Simulation summary

formula & case & method & remark & Q_Bader of Ti (ground state) [e] & q_Bader(Ti) with the core hole (hole charge included) [e] \\
\hline
bare Ti(0001) & surface Ti atom (bonded to 2 H and 11 Ti; 0.3 Å below the adsorbate-free surface's top heavy atom) beside reacted SiMe3(NHSiMe3) (split into C6H12NSi2 (on Ti) and 7 × H (on Ti)), coverage 0.84 per nm² & r²SCAN on r²SCAN+rVV10 geometries & other products may be lower & 0.29 & -0.35 \\
clean TiN(100) & surface Ti atom (bonded to H and 5 N, and to Si of the adsorbate; 0.1 Å below the adsorbate-free surface's top heavy atom) beside the adsorbed product of the step SiH4 → SiH3* + H*, adsorbed at a surface density of 0.86 × 10¹⁴ per cm² & r²SCAN on r²SCAN+rVV10 geometries & the program warned about the relaxation's electronic state; the product may have lower forms & 1.84 & 1.46 \\